Simulation summary

TaNb2Si6 in C222, Ga substituting for Si (next to 2 Nb, 9 Si and 3 Ta), 1 in 24
functional: MS1
average DOS within approximately ±0.4 eV of the Fermi level: 0.304 states/eV per atom